Computed values

## Cd7SSe2Te4 [Cm], +1.6% biaxial strain in the (001) plane
PBE results
elastic strain energy: 1.898 meV/atom
avg. in-plane stress (+ = tension): 0.639 GPa

## BaSrPt$_{10}$ [P6/mmm], (0001) biaxial strain, ε = -2%
PET-MAD-S 1.6 (machine-learned potential) results
elastic strain energy: 11.68 meV/atom
avg. in-plane stress (+ = tension): -5.141 GPa

## chalcopyrite CuAlS$_{2}$ [I$\bar{4}$2d], uniaxial strain ∥ [001]: -1%
PBE results
elastic strain energy: 0.373 meV/atom
uniaxial normal stress (compression negative): -0.591 GPa

## HfMoSi [Pnma], +2.25% shear strain between [010] and [001]
PET-MAD-S 1.6 (machine-learned potential) results
elastic strain energy: 3.271 meV/atom
stress in shear: 2.835 GPa

## AgZn [P4/mmm], +1.5% shear strain between [110] and [001]
PET-MAD-S 1.6 (machine-learned potential) results
elastic strain energy: 0.651 meV/atom
stress in shear: 0.900 GPa

## Mg3Ag4In [R-3m], -0.5% biaxial strain in the (0001) plane
SevenNet-l3i5 (machine-learned potential) results
elastic strain energy: 0.247 meV/atom
avg. in-plane stress (+ = tension): -0.425 GPa

## SiO2 [P6222], -1.5% biaxial strain in the (11-20) plane
PBE results
remark: doubtful
elastic strain energy: 4.191 meV/atom

## α-Ge$_{3}$N$_{4}$, (0001) biaxial strain, ε = -2.4%
PET-OMAD-S (machine-learned potential) results
elastic strain energy: 15.51 meV/atom
avg. in-plane stress (+ = tension): -8.373 GPa

## hexagonal ZnS, (0001) biaxial strain, ε = -1%
PBE results
elastic strain energy: 2.021 meV/atom
avg. in-plane stress (+ = tension): -1.477 GPa

## α-ZrSi [Pnma], +2.25% shear strain between [010] and [100]
PET-OMat-S (machine-learned potential) results
elastic strain energy: 3.724 meV/atom
stress in shear: 3.009 GPa

## MgZnO$_{2}$ [P4/mmm], +3% equibiaxial strain in (001), other strain components zero
PET-OMat-S+D3(BJ) (machine-learned potential) results
elastic strain energy: 18.23 meV/atom
avg. in-plane stress (+ = tension): 9.263 GPa

## Sr$_{2}$ZrTiO$_{6}$ [I4/m], -2.25% axial strain along [110] at fixed cross-section
r²SCAN results
elastic strain energy: 7.000 meV/atom
uniaxial normal stress (compression negative): -7.491 GPa

## Ge2N2O [Cmc21], +1% biaxial strain in the (001) plane
PBE results
elastic strain energy: 1.698 meV/atom
avg. in-plane stress (+ = tension): 1.902 GPa

## BiSb$_{3}$Se$_{3}$Te$_{3}$ [R3m], +1.6% axial strain along [100] at fixed cross-section
PET-MAD-S 1.6+D3(BJ) (machine-learned potential) results
elastic strain energy: 1.580 meV/atom
uniaxial normal stress (compression negative): 1.031 GPa

## TlAlF$_{4}$ [I4/mcm], +1.5% equibiaxial strain in (110), other strain components zero
PET-OMat-S (machine-learned potential) results
elastic strain energy: 2.334 meV/atom
avg. in-plane stress (+ = tension): 1.451 GPa

## TiSiC$_{2}$ [P3m1], uniaxial strain ∥ [1$\bar{1}$00]: -1.6%
PBE results
elastic strain energy: 2.682 meV/atom
uniaxial normal stress (compression negative): -4.466 GPa